DFT results

- bixbyite In2O3 in Ia-3, interstitial N, charge +1, spin 1, about C1 symmetry, nucleus: In with 6 O at 2.07 to 2.25 Å, 2.94 Å from the atom with the most spin: HSE06 (remark: the isotropic part lacks core polarization) indium-115 isotropic HFC constant 24.4 MHz, ¹¹⁵In anisotropic HF coupling A_aniso (A∥ = A_iso + 2A_aniso) 5.64 MHz